Simulation summary

Crystal & Space group & Theory & Resistivity–mean free path product along the worst axis [×10⁻¹⁶ Ω m²] \\
\hline
IrIn$_6$ intermetallic & P4/mmm & r2SCAN meta-GGA & 14.5 \\
Ti$_2$Rh$_3$Pt$_3$ intermetallic & Pmmm & r2SCAN meta-GGA & 13.2 \\
Ni$_2$PtCu$_2$Ga$_2$ intermetallic & C2/m & r2SCAN meta-GGA & 13.1 \\
SrLaPd intermetallic & C2/m & r2SCAN meta-GGA & 46.0 \\